Simulation summary

## Cd<sub>3</sub>Zn<sub>3</sub>S<sub>4</sub>Te<sub>2</sub> (#156)
GGA-PBEsol results
electron effective mass: 0.10 mₑ

## Zn<sub>2</sub>Hg<sub>2</sub>SeS<sub>3</sub> (#1), at the lattice parameters of Zn<sub>2</sub>Cd<sub>2</sub>SeS<sub>3</sub>
r²SCAN results
min. optical phonon freq. at Γ (imag. as negative): 25.99 1/cm